{"formula": "triclinic S3O8", "sg": "P1, No. 1", "xc": "HSE", "theoretical direct band gap [eV]": 6.13}
{"formula": "rhombohedral NH3OF4", "sg": "R3, No. 146", "xc": "HSE", "theoretical direct band gap [eV]": 5.35}
{"formula": "MgPdAl", "sg": "P-62m", "xc": "r²SCAN", "theoretical band gap Eg [eV]": 0.00}
{"formula": "orthorhombic SrAlO(BO3)", "sg": "Pccn, No. 56", "xc": "GGA-PBEsol", "magnetic moment [Bohr magnetons per atom]": 0.00}
{"formula": "orthorhombic WO2Br2 (tungsten dioxydibromide)", "sg": "Fmm2, No. 42", "xc": "optB86b-vdW", "magnetic moment [Bohr magnetons per atom]": 0.00}
{"formula": "orthorhombic CsRbHfO3", "sg": "Cmcm, No. 63", "xc": "r²SCAN+rVV10", "ρ_calc [g/cm³]": 5.88, "energy above the lowest-energy combination of other phases [meV per atom]": 22, "cohesion energy [eV per atom]": 5.54}
{"formula": "monoclinic Li5VOF5", "sg": "C2/m, No. 12", "xc": "r²SCAN+U", "enthalpy of formation [eV per atom]": -2.90}
{"formula": "rhombohedral Y5Ac4Rh3Au3", "sg": "R3, No. 146", "xc": "r²SCAN", "magnetic moment [Bohr magnetons per atom]": 0.00}